Simulation summary

Calculations on the etch step (*O)SiF2(CH3) + HF(g) → *OH + SiF3(CH3)(g) (HF breaking the last Si-O back bond) on single-silanol-terminated (101) surface of α-cristobalite SiO$_2$ with a hydroxyl density of 4.9 nm⁻² (1.63 nm² cell) with r2SCAN+rVV10 (remark: charges from the smooth valence density) yield a Bader charge of the reacting O atom at the transition state of -1.56 e, a Bader charge of the reacting Si atom at the transition state of 3.14 e, a Bader charge of the reacting F atom at the transition state of -0.80 e and a Bader charge of the reacting H atom at the transition state of 0.69 e. With r2SCAN+rVV10, we obtain for the etch step *Y + *OH + HF(g) + HF(g) → *Y-F + HF(g) + H2O(g) (HF turning OH into H2O, with a second HF as the proton's relay) on hydroxylated bixbyite Y2O3(111), with 3.1 bridging OH per nm² (1.94 nm² cell) (remark: the saddle covers only a later part of the step; the saddle may be that of another motion) a Bader charge of the reacting O atom at the transition state of -1.25 e.